Computed values

With r²SCAN, we obtain for FeLaGe [P4/nmm] a mean net atomic charge of La from Bader analysis of 1.22 e, a mean net atomic charge of Fe from Bader analysis of 0.04 e and a mean net atomic charge of Ge from Bader analysis of -1.26 e.

With r²SCAN, we obtain for oxovanadium(V) phosphate (VO(PO₄)) [C2/c] a conduction-band density-of-states effective mass of 2.4 m0, an effective conduction band density of states (300 K) of 9.3e+19 cm⁻³, an energy separation to the next conduction band of 0.18 eV, a hole effective mass m_p* of 3.2 m0, a density of states effective mass of holes of 9.0 m0 and an effective valence band density of states (300 K) of 6.8e+20 cm⁻³.

Calculations on Rb₂Co(SeO₄)₂·6H₂O [P2₁/c] with r2SCAN+U yield a stiffness matrix element C11 of 36.0 GPa, a stiffness matrix element C12 of 19.8 GPa, a stiffness matrix element C13 of 22.4 GPa, a stiffness matrix element C22 of 42.2 GPa, a stiffness matrix element C23 of 15.6 GPa and a stiffness matrix element C33 of 42.5 GPa.

With r2SCAN+rVV10, we obtain for Cs3AcU2S9 [P-3m1] a conduction-band density-of-states effective mass of 27 m0, an effective conduction band density of states (300 K) of 3.6e+21 cm⁻³, an energy separation to the next conduction band of 0.00 eV, a hole effective mass m_p* of 0.79 m0, a density of states effective mass of holes of 3.7 m0 and an effective valence band density of states (300 K) of 1.8e+20 cm⁻³.

With r²SCAN, we obtain for Gd₁₀S₁₉ [P4₂/n] a mean atoms-in-molecules (AIM) basin volume for Gd of 16.0 Å^3 and a mean atoms-in-molecules (AIM) basin volume for S of 23.6 Å^3.

With r2SCAN+rVV10, we obtain for TlRbFr₂Cl₆ [Fm-3m] a V_zz(Fr) of 0.00 ×10²¹ V/m², a V_zz(Rb) of 0.00 ×10²¹ V/m², a V_zz(Tl) of 0.00 ×10²¹ V/m², a V_zz(Cl) of 11.8 ×10²¹ V/m², a chlorine electric field gradient (EFG) asymmetry parameter of 0.00 and a modulus of the chlorine nuclear quadrupole coupling e²Qq/h of 23.3 MHz.

Calculations on La2Pt3AgZn4 [P-4m2] with r²SCAN yield a shortest Pt–Zn bond length of 2.54 Å, a shortest Ag–Zn bond length of 2.56 Å and a shortest La–Pt bond length of 3.21 Å.

Calculations on disilver dichromate (Ag₂Cr₂O₇) [C2/m] with r²SCAN yield a stiffness matrix element C11 of 92.5 GPa, a stiffness matrix element C12 of 34.6 GPa, a stiffness matrix element C13 of 44.2 GPa, a stiffness matrix element C22 of 70.2 GPa, a stiffness matrix element C23 of 55.4 GPa and a stiffness matrix element C33 of 70.6 GPa.

Calculations on InVTiC [P6₃mc] with r²SCAN yield a shortest V–C bond length of 2.05 Å, a shortest Ti–C bond length of 2.10 Å and a shortest V–In bond length of 2.92 Å.

With r²SCAN, we obtain for Fe4AlGe [C2/m] a Ge 4p electron count per atom (filled states) of 3.2 and a mean energy of the filled germanium 4p states measured from the Fermi level of -4.84 eV.

Calculations on FeNiGe4 [I4/mcm] with r²SCAN yield a cell volume per atom of 14.4 Å^3/atom.

With r2SCAN+rVV10, we obtain for the 121Sb Mössbauer effect in AuSbS₂ [R-3m] a δ_IS (Sb, rel. to InSb) of -9.18 mm/s, an e²qQ for Sb of -0.54 mm/s, a V_zz(Sb) of 1.24 ×10²¹ V/m² and an antimony electric field gradient (EFG) asymmetry parameter of 0.00.

Calculations on SnSr₆O₈ [Fm-3m] with HSE06 yield a theoretical band gap of 3.97 eV.

Calculations on Ga₈Rh₃Y₃ [Immm] with r²SCAN yield a stiffness matrix element C44 of 51.5 GPa, a stiffness matrix element C55 of 76.1 GPa and a stiffness matrix element C66 of 55.6 GPa.

Calculations on SnPt₂SrGe [P4/nmm] with r²SCAN yield a mean net atomic charge of Sr from Bader analysis of 1.44 e, a mean net atomic charge of Pt from Bader analysis of -1.14 e, a mean net atomic charge of Sn from Bader analysis of 0.48 e and a mean net atomic charge of Ge from Bader analysis of 0.36 e.

Calculations on Mn₃Cr₂VP₆O₂₄ [P1] with r2SCAN+U yield an effective valence band density of states (300 K) of 6e+20 cm⁻³, an energy separation to the next valence band of the same spin of 0.06 eV and an energy offset to the valence-band maximum of the other spin channel of 0.76 eV.